Computed values

Calculations on CoGe2Si2Ti [R3m, rhombohedral] with r2SCAN yield a N(E) within ~0.2 eV of E_F of 0.321 states/eV per atom.
Calculations on RuFe [Cmmm] (at 16 GPa) with LDA yield a N(E) within ~0.2 eV of E_F of 1.343 states/eV per atom, an average Fermi velocity of 3.772 10⁵ m/s, a spin polarization P close to the Fermi level of -10.22 % and a largest atomic spin magnetic moment of 2.343 μB.
With PBEsol, we obtain for BaPtGe [P-6m2] (on the lattice of BaPtSb) a N(E) within ~0.2 eV of E_F of 0.908 states/eV per atom, a Drude plasma energy ħω_p averaged over directions of 3.968 eV, a Drude plasma frequency for light polarized in the basal plane of 4.522 eV, a Drude plasma frequency for light polarized along c of 2.516 eV, an orientationally averaged ρλ figure of merit of 15.90 10⁻¹⁶ Ω m² and an in-plane ρ_0 × λ (⊥ c) of 14.56 10⁻¹⁶ Ω m².
With PBE, we obtain for Al2TaTi [Pmmm, orthorhombic] (under an applied pressure of 1.5 GPa) a N(E) within ~0.2 eV of E_F of 0.646 states/eV per atom and an average Fermi velocity of 4.107 10⁵ m/s.
Calculations on rock-salt titanium(IV) carbide [Fm-3m, cubic] with optB88-vdW yield a N(E) within ~0.2 eV of E_F of 0.148 states/eV per atom, a Hill-averaged shear modulus G_H of 181.4 GPa, a Hill-averaged Young's modulus of 439.6 GPa, a C11 of 518.3 GPa, a C12 of 122.1 GPa and a C44 of 171.1 GPa. Experiment gives it a shear modulus of 178 GPa (ceramic, 96% dense, pulse-echo ultrasonic), a Young's modulus of 430 GPa (298 K), a C11 of 513 GPa (single crystal, 298 K), a C12 of 110 GPa (single crystal) and a C44 of 177 GPa (single crystal).
Calculations on VMoS3Se [P3m1] with r2SCAN+rVV10 yield a N(E) within ~0.2 eV of E_F of 0.095 states/eV per atom, a spin polarization P close to the Fermi level of -48.11 % and a largest atomic spin magnetic moment of 0.856 μB.
With r2SCAN, we obtain for C2HfNb [P4/mmm, tetragonal] a N(E) within ~0.2 eV of E_F of 0.285 states/eV per atom and an average Fermi velocity of 7.454 10⁵ m/s.
Calculations on CrMnO6Y2 [P-6m2, hexagonal] with LDA yield a N(E) within ~0.2 eV of E_F of 0.275 states/eV per atom, a spin polarization P close to the Fermi level of 95.89 % and a largest atomic spin magnetic moment of 3.574 μB.
Calculations on O6RuTiV2 [R3, rhombohedral] ((0001)-plane biaxial strain: +1%) with PW91 yield a N(E) within ~0.2 eV of E_F of 0.433 states/eV per atom, a spin polarization P close to the Fermi level of 96.93 % and a largest atomic spin magnetic moment of 1.728 μB.
Calculations on ordered Zr0.5Ti0.5Ge [Amm2, orthorhombic] with LDA yield a N(E) within ~0.2 eV of E_F of 0.421 states/eV per atom and an average Fermi velocity of 3.586 10⁵ m/s.
Calculations on SnGe3 [P-4m2] with LDA yield a N(E) within ~0.2 eV of E_F of 0.055 states/eV per atom.
With PBEsol, we obtain for WC-type molybdenum monophosphide ((0001)-plane biaxial strain: +2.4%) a N(E) within ~0.2 eV of E_F of 0.453 states/eV per atom, an average Fermi velocity of 5.558 10⁵ m/s, a strain energy of 18.96 meV per atom and a mean in-plane stress (negative in compression) of 8.710 GPa.
With r2SCAN+rVV10, we obtain for HfN (hafnium(III) nitride) [P6_3/mmc, hexagonal] a N(E) within ~0.2 eV of E_F of 0.244 states/eV per atom and an average Fermi velocity of 5.192 10⁵ m/s.
With r2SCAN+D4, we obtain for rock-salt gadolinium monobismuthide ((111) biaxial strain, ε_∥ = +1.6%, ε_⊥ = 0) (remark: doubtful) a N(E) within ~0.2 eV of E_F of 0.091 states/eV per atom and a spin polarization P close to the Fermi level of 57.65 %.
With PW91, we obtain for CaMgTa2N4 [I-4m2] (-2.25% biaxial strain in the (001) plane) a N(E) within ~0.2 eV of E_F of 0.252 states/eV per atom.
Calculations on ScAg2In [Fm-3m] with LDA yield a N(E) within ~0.2 eV of E_F of 0.389 states/eV per atom and an average Fermi velocity of 6.267 10⁵ m/s.
With revPBE, we obtain for PdAg3 [Cmmm] a N(E) within ~0.2 eV of E_F of 0.291 states/eV per atom and an average Fermi velocity of 9.525 10⁵ m/s.
Calculations on AgCu2Sb [F-43m, cubic] (under an applied pressure of 6 GPa) with rSCAN yield a N(E) within ~0.2 eV of E_F of 0.272 states/eV per atom and an average Fermi velocity of 6.509 10⁵ m/s.
Calculations on AuMn4Zn3 [P4/mmm, tetragonal] with LAK yield a N(E) within ~0.2 eV of E_F of 0.402 states/eV per atom, a spin polarization P close to the Fermi level of -30.66 % and a largest atomic spin magnetic moment of 4.033 μB.
With PBEsol, we obtain for CoCuSn8 [C222, orthorhombic] (fixed CoAuSn8 cell) a N(E) within ~0.2 eV of E_F of 0.383 states/eV per atom.
Calculations on C2NbSi [P3m1, trigonal] with PBEsol yield a N(E) within ~0.2 eV of E_F of 0.248 states/eV per atom, a Hill-averaged shear modulus G_H of 71.47 GPa, a Hill-averaged Young's modulus of 192.1 GPa, a C11 of 349.7 GPa, a C12 of 108.3 GPa and a C13 of 136.9 GPa.
Calculations on Pb7Sn [P3m1, trigonal] with PBE yield a N(E) within ~0.2 eV of E_F of 0.273 states/eV per atom.
Calculations on HfNbGe4 [F222] (+3% biaxial strain in the (001) plane) with SCAN yield a N(E) within ~0.2 eV of E_F of 0.319 states/eV per atom.
Calculations on ordered Hf0.6Zr0.4N [R-3m, rhombohedral] ((0001)-plane biaxial strain: -1.5%) with SCAN yield a N(E) within ~0.2 eV of E_F of 0.317 states/eV per atom.